Simulation summary

Calculations on SnC [No. 186] (under uniaxial strain of +3% in the [11̄00] direction, other dimensions fixed) with HSE03 yield a computed E_g of 1.33 eV.